Computed values

Calculations on an O atom (neighbours Zn at 1.90 Å (which has 4 O), Zn at 1.91 Å (3 O), In at 2.03 Å (6 O); 2.78 Å from the defect) at interstitial H (charge -1; as H on metal; nearest metals Zn at 1.7 Å, In at 1.9 Å, In at 3.4 Å, Zn at 3.5 Å and Ga at 3.5 Å) in underdense amorphous InGaZnO<sub>4</sub> of density 4.75 g/cm³ with LAK on r2SCAN geometries (remark: such values missed their lab check; a learned potential made the glass; usually not the lowest form at this charge; includes a lasting rearrangement of the glass) yield a quadrupole coupling C_Q of ¹⁷O of 4.37 MHz and a field-gradient asymmetry η of 0.07.